First-principles data

## CSi$_{3}$ [R3m, no. 160]
PBEsol results
remark: doubtful
density of states within about 0.4 eV of the Fermi energy: 0.207 states/eV per atom

## InNbScC [P6$_{3}$mc, no. 186], (10$\bar{1}$0) face, 14.1 Å thick film
PBE results
workfunction: 3.35 eV

## Al$_{3}$In$_{2}$As$_{5}$ [Cm, no. 8], neutral arsenic vacancy defect (next to 4 Al), 30-atom supercell
PBEsol+D3(BJ) results
remark: doubtful: the moment doesn't fit the electron count, so bands are partly filled on this k-mesh
total spin moment per cell: 0.533 Bohr magnetons
maximum spin magnetic moment on a single atom: 0.185 Bohr magnetons

## ZnSr$_{2}$N$_{2}$ [I4/mmm, no. 139], scandium dopant on a strontium site, 1 in every 10 substituted
r2SCAN results
substitution energy E$_{sub}$: -0.56 eV

## fcc Cu, (001) face, 3.6 Å thick film
PBE+D3(BJ) results
density of states within about 0.2 eV of the Fermi energy: 0.347 states/eV per atom

## willemite-II Si$_{3}$N$_{4}$ [I$\bar{4}$3d, no. 220]
PBEsol results
lattice constant a: 6.458 Å

## Hf$_{4}$BNO$_{2}$ [P2/m, no. 10]
AM05 results
remark: doubtful: it includes the strain energy of another functional's geometry
ΔH$_{mix}$ relative to Hf$_{2}$BO (R$\bar{3}$m) and Hf$_{2}$NO (R$\bar{3}$m): -48.68 meV atom⁻¹

## Ni$_{3}$Pt$_{3}$Fe$_{2}$ [P4mm, no. 99]
PBE results
E$_{form}$: -0.14 eV per atom

## SnBiSbTe4 [R3m], sheet, 2 layers
HSE03 results
remark: doubtful
electron affinity χ: 4.40 eV

## Zn$_{3}$MgTe$_{4}$ [P$\bar{4}$3m, no. 215]
PBE results
remark: doubtful
static k value: 11.1

## Fe$_{2}$PBr [P4mm, no. 99]
LDA results
net magnetization: 1.10 Bohr magnetons per atom

## TaLiO$_{3}$ [Cmcm, no. 63], (010) face, 15.1 Å thick film
PET-OMat-S+D3(BJ) (machine-learned potential) results
specific surface energy: 2.93 J m-2

## GaInSe$_{2}$ [P3m1, no. 156], nanosheet, 3-layer slab
r²SCAN+D3(BJ) results
calculated electronic band gap: 1.10 eV

## Ba$_{2}$P [R$\bar{3}$m, no. 166], (10$\bar{1}$1) face, 7.8 Å thick film
PBEsol results
workfunction: 2.08 eV

## CSi$_{2}$ [P3m1, no. 156]
LDA results
density of states within about 0.4 eV of the Fermi energy: 0.183 states/eV per atom

## RuMg$_{3}$C$_{4}$ [Immm, no. 71], (100) face, 5.1 Å thick film
PBEsol results
workfunction: 4.09 eV

## BVS$_{4}$ [I$\bar{4}$, no. 82]
r2SCAN results
remark: doubtful: it includes the strain energy of another functional's geometry
E$_{form}$: -0.53 eV per atom

## TiSiO$_{4}$ [Cmmm, no. 65], (010) face, 6.3 Å thick film
HSE03 results
electron affinity χ: 5.95 eV

## α-Ge, gallium on a lattice site, 1 in every 32 substituted
LDA results
calculated largest spacing between adjacent energy levels near the Fermi level: 0.203 eV
calculated E$_{LUMO}$ − E$_{HOMO}$: 0.000 eV

## LiC [Immm, no. 71], (010) face, 16.9 Å thick film
PBE+D3(BJ) results
ionization energy: 6.21 eV

## Bi$_{4}$PO$_{4}$Cl [C2/m, no. 12], (010) face, 7.7 Å thick film
PBEsol results
specific surface energy: 0.60 J m-2

## periclase (MgO)
PBE results
lattice constant a: 4.256 Å
volumetric mass density: 3.473 g/cm3
mean nearest-neighbour (NN) spacing: 2.128 Å
mean bond length at the O site for 6-fold coordination: 2.128 Å
measured: a = 4.216 Å (rock salt, powder, 298 K, X-ray diffraction), density = 3.6 g/cm³ (periclase, cubic)

## Si2CGe [Pmc21], (110) surface, 12.0 Å film
PBE results
mean nearest-neighbour (NN) spacing: 2.001 Å
distance between the top and bottom atomic planes of the slab: 10.54 Å
minimum nearest-neighbour distance: 1.797 Å

## ZrNi4As2 [P42/mnm], Al substituting for Ni, 12.5% Al
BLYP results
density of states within about 0.4 eV of the Fermi energy: 0.571 states/eV per atom